Compound; Symmetry; Case; Theory; Remark; Result
C4N6; Cmce; at 6 GPa; GLLB-SC; -; calculated minimum direct band gap 2.372 eV
Pt2AuZn3; P4/mmm; at 3 GPa; HSE06; without LO-TO splitting; top zone-centre optical mode 217 1/cm
MgVO2; C2/m; +2% uniaxial strain along [100]; LC-ωPBE; -; magnetic moment per atom 0.00 μB per atom
Mg5S4Se; I4/mmm; -; r2SCAN; without LO-TO splitting; top zone-centre optical mode 358 1/cm
ordered GaTe0.5S0.5; P63mc; at 3 GPa; PET-OMat-S+D3(BJ) (machine-learned potential); without LO-TO splitting; top zone-centre optical mode 320 1/cm
Sr2ZnAl3; Cm; -; PET-OMat-S (machine-learned potential); -; "shear modulus (VRH average) 26.57 GPa; Young's modulus (Voigt–Reuss–Hill average) 65.08 GPa; ν (Hill average) 0.225; longitudinal sound speed in the polycrystalline material 4.570 km/s; polycrystalline shear wave velocity 2.723 km/s; Debye temperature (elastic) 307.6 K"
ordered Zn0.75Mg0.25; P63/mmc; on the lattice of Zn3Al; r2SCAN; -; "mean nearest-neighbour (NN) spacing 2.669 Å; mean bond length between the Mg site and its 12 nearest neighbours 2.772 Å"
Sr2Ir; Fm-3m; -; OFR2; -; mean atomic volume 30.6 Å³ per atom